Calculated properties

We ran DFT (r2SCAN) on tetragonal Al4CuNi3Y2 (space group P-4m2) and found that its resistivity × MFP, worst axis is 16.6 ×10⁻¹⁶ Ω m².